Computed values

CdI2-type hafnium(IV) selenide, rhenium dopant on a hafnium site (ReHf), 1/18 substitution by PBEsol+SOC (remark: doubtful) -> total spin magnetic moment of the cell 0.002 μB, maximum local spin moment 0.004 μB
MgCd4Te5 (R3m), Bi substituting for Te (site 4 of 5), 1 in 20 by PBEsol+D3(BJ) (remark: doubtful: the moment doesn't fit the electron count, so bands are partly filled on this k-mesh) -> total spin magnetic moment of the cell 0.553 μB, maximum local spin moment 0.105 μB